Computed values

According to r²SCAN, LiRbS₂O₇ in P-1 has a density of 2.89 g/cm3, an E_hull (compound itself excluded from the hull) of -13 meV per atom and an atomisation energy per atom of 4.36 eV/atom.
At the HSE level, Cs3FeO3 in P21/c shows a computed band gap Eg of 3.32 eV.
At the r2SCAN+U+rVV10 level, MoV₃O₆ in R3 shows a computed band gap Eg of 0.78 eV.
At the r2SCAN+rVV10 level, CrB₁₁S₁₂O₅₄ in P1 shows a bulk modulus of 40 GPa.
At the r²SCAN level, Rh₃NiY₄ in Pmmm shows a bulk modulus of 108 GPa.
At the r²SCAN level, the (01-12) surface of Ba3W2O9 in R-3c shows a VBM depth below vacuum of 6.31 eV.
According to the study of a defect (r2SCAN+rVV10, against HSE06's band edges), interstitial N in MgHgZn2Se4 in I-42m has an E_f(defect) at EF = (EV + EC)/2 for the most favorable chemical potentials of 3.95 eV and an interstitial E_f at EF = Eg/2 (elemental chemical potential) of 2.92 eV.
According to r²SCAN, InNbO₄ (indium orthoniobate) in C2/m has a bulk modulus of 165 GPa. In the lab, InNbO4 (wolframite, P2/c) shows a bulk modulus of 179 GPa.
At the r²SCAN level, a (01-12)-oriented surface of Rh₃NiCa₂ in R-3m (NM calculation) shows a surface energy of 1.57 J m⁻².
At the r2SCAN with the RPA's correction level, a neutral N vacancy in AlTiN2 in P4/mmm shows a formation energy of a neutral N vacancy including the random phase approximation correction of 3.01 eV.
At the r²SCAN level, Ag₂SrGeSe₄ in I222 shows a bulk modulus of 40 GPa.
According to r²SCAN, Sn₂Cd₂AsP₃ in C2 has a density of 5.00 g/cm3, an E_hull (compound itself excluded from the hull) of 2 meV per atom and an atomisation energy per atom of 2.89 eV/atom.